Computed values

compound  system  functional  remark  solute segregation energy, referenced to a substitutional site in bulk Mo (negative values favour segregation) [eV]
bcc Mo Σ13 (431)[-111] symmetric tilt grain boundary containing Ni  Mo-site substitution at the site of greatest compression, GB area per solute 1.01 nm²  r2SCAN  this method missed its lab check  -1.06